Computed values

amorphous InGaZnO4 of low density (5.24 g/cm³), In atom (bonded to 5 O; 3.76 Å from the defect) at an O vacancy holding one H (charge -1; as H on metal; the missing O was bonded to 1 Ga and 2 Zn; nearest metals Zn at 1.6 Å, Ga at 1.7 Å, Zn at 2.1 Å, Zn at 2.8 Å and Zn at 3.7 Å) by HSE06 on r²SCAN geometries (remark: such values missed their lab check, which had only other elements; a learned potential made the glass; it may ionize in a larger cell; metals trap two of the electrons, and in HSE06 such forms are almost never as stable as charge +1) -> quadrupole coupling C_Q of ¹¹⁵In -210 MHz
amorphous indium-gallium oxide (3:1 In:Ga), In atom (bonded to 6 O at 2.05 to 2.31 Å), quenched sample no. 1, free of defects by LAK on r²SCAN geometries (remark: such values missed their lab check, which had only other elements; a learned potential made the glass) -> quadrupole coupling C_Q of ¹¹⁵In -241 MHz
amorphous phase of In-Ga-Zn-O with 4:2:3 cation stoichiometry, In atom (bonded to 6 O at 2.08 to 2.39 Å), quenched sample no. 3, free of defects by HSE06 on r²SCAN geometries (remark: such values missed their lab check, which had only other elements; a learned potential made the glass) -> quadrupole coupling C_Q of ¹¹⁵In -329 MHz